Calculated properties

Q: What does PBEsol ΔSCF on r2SCAN+rVV10 geometries give for a surface Si atom (bonded to O and 2 C, and to F of the adsorbate; 1.3 Å below the adsorbate-free surface's top heavy atom) beside reacted MoF6 (split into CH3F5Mo (with CH3 from the slab, with no bond to the surface) and F (on Si)) on amorphous SiO2 with 2.1 OSiMe3 and 2.1 OH per nm² (coverage 0.69 per nm²) (remark: its lab check passed, but had no case like this; one small patch, and a learned potential made the glass; the surface is metastable, as it has a lower form; other products may be lower)?
A: The core-level Si 2p3/2 binding energy (from the vacuum level of the adsorbate-free surface, calibrated to one measured line) is 106.96 eV and the core-level Si 2p3/2 binding-energy shift (relative to the substrate's own line) is -1.17 eV.

Task: estimate the r2SCAN ΔSCF on r2SCAN+rVV10 geometries result for a surface Si atom (bonded to 3 Co and 3 Si, and to Cl of the adsorbate; level with the adsorbate-free surface's top heavy atom) beside reacted Si2Cl6 (split into Cl5Si2 (on Co) and Cl (on Co and Si)) on clean Si-Co-Si trilayer-terminated CoSi₂(111) (coverage 0.91 per nm²) (remark: its lab check passed, but had no case like this; other products may be lower).
Answer: core-level Si 2p3/2 binding energy (from the Fermi level, calibrated to one measured line) 99.61 eV, core-level Si 2p3/2 binding-energy shift (relative to the substrate's own line) 0.22 eV, initial-state part of the Si 2p3/2 shift (relative to the substrate's own line) 0.29 eV and final-state (screening) part of the Si 2p3/2 shift (relative to the substrate's own line) -0.07 eV

Task: estimate the RPBE ΔSCF on r2SCAN+rVV10 geometries result for a surface Si atom (bonded to H, 2 Si and 4 Ti; level with the adsorbate-free surface's top heavy atom) beside reacted PH3 (split into PH2 (on Si and Ti) and H (on Si and Ti)) on bare C54-TiSi2(001) (coverage 0.64 per nm²) (remark: its lab check passed, but had no case like this; the thin slab distorts; the surface is metastable, as it has a lower form; other products may be lower).
Answer: core-level Si 2p3/2 binding energy (from the Fermi level, calibrated to one measured line) 99.51 eV and core-level Si 2p3/2 binding-energy shift (relative to the substrate's own line) 0.44 eV

Task: estimate the HSE06 ΔSCF on r2SCAN+rVV10 geometries result for a surface Si atom (bonded to 3 Si, and to Mo of the adsorbate; 0.1 Å below the adsorbate-free surface's top heavy atom) beside the adsorbed product of the step Si-H* + MoO2Cl2 → Si-MoO2Cl* + HCl on Si(100)-(2×1):H with H–Si–Si–H dimers (coverage 0.85 per nm²) (remark: its lab check passed, but had no case like this; the product may have lower forms).
Answer: core-level Si 2p3/2 binding energy (from the vacuum level of the adsorbate-free surface, calibrated to one measured line) 104.05 eV and core-level Si 2p3/2 binding-energy shift (relative to the substrate's own line) 0.13 eV

Task: estimate the PBEsol ΔSCF on r2SCAN+rVV10 geometries result for a Si atom (bonded to 3 Ru of the surface) of intact adsorbed SiH3 on clean Ru(0001) (coverage 0.99 per nm²) (remark: its lab check passed, but had no case like this; at best metastable, as a reacted form is lower).
Answer: core-level Si 2p3/2 binding energy (from the Fermi level, calibrated to one measured line) 99.27 eV

Q: What does HSE06 ΔSCF on r2SCAN+rVV10 geometries give for a surface Si atom (bonded to 3 Ge, and to C of the adsorbate; 0.4 Å below the adsorbate-free surface's top heavy atom) beside reacted AlEt3 (split into C4H10Al (on Ge) and C2H5 (on Si)) on bare Si0.5Ge0.5(100), with buckled dimers (p(2×2)) (coverage 0.82 per nm²) (remark: its lab check passed, but had no case like this; one random arrangement of the alloy; other products may be lower)?
A: The core-level Si 2p3/2 binding energy (from the vacuum level of the adsorbate-free surface, calibrated to one measured line) is 104.23 eV and the core-level Si 2p3/2 binding-energy shift (relative to the substrate's own line) is 0.00 eV.

Q: What does r2SCAN ΔSCF on r2SCAN+rVV10 geometries give for a surface Si atom (bonded to 4 Ni and Si, and to Mo of the adsorbate; 0.2 Å below the adsorbate-free surface's top heavy atom) beside reacted MoCl5 (split into Cl4Mo (on Ni and Si) and Cl (on Si)) on clean NiSi(010) surface (indexed in Pnma with b as the shortest axis) (coverage 0.89 per nm²) (remark: its lab check passed, but had no case like this; the thin slab distorts; the surface is metastable, as it has a lower form; other products may be lower)?
A: The core-level Si 2p3/2 binding energy (from the Fermi level, calibrated to one measured line) is 98.91 eV, the core-level Si 2p3/2 binding-energy shift (relative to the substrate's own line) is -0.66 eV, the initial-state part of the Si 2p3/2 shift (relative to the substrate's own line) is -0.64 eV and the final-state (screening) part of the Si 2p3/2 shift (relative to the substrate's own line) is -0.02 eV.

Task: estimate the r2SCAN ΔSCF on r2SCAN+rVV10 geometries result for a Si atom (in H8NSi3; bonded to 3 H and N; Si-N 1.72 Å) of reacted trisilylamine (split into H8NSi3 (on Ge) and H (on Ge)) on p(2×2) asymmetric-dimer reconstruction of clean Ge(100) (coverage 0.78 per nm²) (remark: its lab check passed, but had no case like this; other products may be lower).
Answer: core-level Si 2p3/2 binding energy (from the vacuum level of the adsorbate-free surface, calibrated to one measured line) 106.19 eV

Q: What does HSE06 ΔSCF on r2SCAN+rVV10 geometries give for a Si atom (in C2H6ClSi; bonded to 2 C and Cl, and to N of the surface) of the adsorbed product of the step N-H* + SiMe3Cl → N-SiMe2Cl* + CH4 on β-Si₃N₄ (0001) with surface densities of 6.0 nm⁻² for NH₂ and 6.0 nm⁻² for NH (coverage 0.67 per nm²) (remark: its lab check passed, but had no case like this; the product may have lower forms)?
A: The core-level Si 2p3/2 binding energy (from the vacuum level of the adsorbate-free surface, calibrated to one measured line) is 105.53 eV and the core-level Si 2p3/2 binding-energy shift (relative to the substrate's own line) is 0.85 eV.

Task: estimate the HSE06 ΔSCF on r2SCAN+rVV10 geometries result for a Si atom (in Cl3Si; bonded to 3 Cl, and to 2 O of the surface) of the adsorbed product of the step O-H* + SiCl4 → O-SiCl3* + HCl on hydroxylated m-HfO₂(-111) with terminal and bridging OH coverages of 2.3 and 2.3 nm⁻² (coverage 0.76 per nm²) (remark: its lab check passed, but had no case like this; the product may have lower forms).
Answer: core-level Si 2p3/2 binding energy (from the vacuum level of the adsorbate-free surface, calibrated to one measured line) 107.79 eV